{"compound": "hexagonal 2H-MoSe2 (P63/mmc) with Se sites 2.08% occupied by C (6.7×10²⁰ dopants/cm³)", "system": "layered bulk crystal, periodic neutral dopants, pristine r2SCAN+rVV10 cell, no SOC", "method": "r²SCAN on r²SCAN+rVV10 geometries", "remark": "not checked against measurements; other states lie between the host-like edges", "computed lowest unoccupied minus highest occupied band energy in the doped supercell over the k-point set [eV]": 0.730}
{"compound": "4H-SiC (P63mc) with Mg on 6.25% of the Si sites (3.0×10²¹ cm⁻³)", "system": "periodic array of neutral dopants, site beside 4 C (quasi-cubic), at the undoped r2SCAN lattice, site symmetry 3m, no spin-orbit coupling", "method": "HSE06 on r²SCAN geometries", "remark": "not checked against measurements; another form is close in energy, and other methods may prefer it", "computed lowest unoccupied minus highest occupied band energy in the doped supercell over the k-point set [eV]": 0.330}
{"compound": "hexagonal 2H-MoS2 (P63/mmc) with S sites 2.08% occupied by O (7.7×10²⁰ dopants/cm³)", "system": "layered bulk crystal, periodic neutral dopants, pristine r2SCAN+rVV10 cell, no SOC", "method": "r²SCAN on r²SCAN+rVV10 geometries", "remark": "not checked against measurements; other states lie between the host-like edges", "computed lowest unoccupied minus highest occupied band energy in the doped supercell over the k-point set [eV]": 0.977}
{"compound": "hexagonal 2H-WS2 (P63/mmc) with W sites 4.17% occupied by Hf (7.7×10²⁰ dopants/cm³)", "system": "layered bulk crystal, periodic neutral dopants, pristine r2SCAN+rVV10 cell, no SOC", "method": "LAK on r²SCAN+rVV10 geometries", "remark": "not checked against measurements; its carriers just fill a band of the ordered array, and might be free in a random alloy", "computed lowest unoccupied minus highest occupied band energy in the doped supercell over the k-point set [eV]": 0.120}
{"compound": "Ta_Zn-doped Zn2SnO4 (P4122) at 12.5% site fraction, 3.1×10²¹ Ta/cm³", "system": "dopants: neutral and periodic, site neighbors: 6 O, lattice: undoped r2SCAN, site symmetry: 1, SOC: off", "method": "LAK on r²SCAN geometries", "remark": "not checked against measurements; a negative gap means that bands overlap; its carriers are neither clearly free nor bound", "computed lowest unoccupied minus highest occupied band energy in the doped supercell over the k-point set [eV]": -0.020}
{"compound": "SiGe (F-43m) with O on 6.25% of the Si sites (1.5×10²¹ cm⁻³)", "system": "ordered alloy, periodic array of neutral dopants, at the undoped r2SCAN lattice, site symmetry mm2, no spin-orbit coupling", "method": "r²SCAN", "remark": "not checked against measurements; the host is distorted throughout the cell; another form is close in energy, and other methods may prefer it; other states lie between the host-like edges; its carriers are neither clearly free nor bound", "computed lowest unoccupied minus highest occupied band energy in the doped supercell over the k-point set [eV]": 0.168}